compound; space group; case; theory; remark; d(Hf–O) of the most stretched bond at shear strain γ = 14% [angstrom]
hafnium dioxide; P21/c; baddeleyite structure, a < b < c, β = 100°, (110)[001] shear, all other stress components relaxed; r2SCAN; past the peak, where the crystal may have given way; 2.633